DFT results

RbAlS2 [#71] was studied in DFT-PBEsol, where its lowest optical-branch frequency at the BZ center (negative for an imaginary mode) equals -40.82 cm-1, its optical absorption threshold at 10 per micron equals 4.335 eV, its power reflection coefficient at 589 nm equals 13.09 %, its real part of the complex refractive index at 589 nm equals 2.134, its Im(ñ) at 589 nm equals 0.000 and its real part of the complex refractive index at 193 nm equals 2.479.

Within DFT-PBEsol, MoP (molybdenum phosphide) [#194] ((0001) in-plane biaxial strain of +1%) is found to have a lowest optical-branch frequency at the BZ center (negative for an imaginary mode) of 176.1 cm-1.

Within r²SCAN+D3(BJ), C9H8INO2S [#2] (at 6 GPa) is found to have a lowest optical-branch frequency at the BZ center (negative for an imaginary mode) of 59.62 cm-1.

CeCo2Al3 [P6/mmm] was studied in DFT-PBEsol, where its lowest optical-branch frequency at the BZ center (negative for an imaginary mode) equals 99.83 cm-1.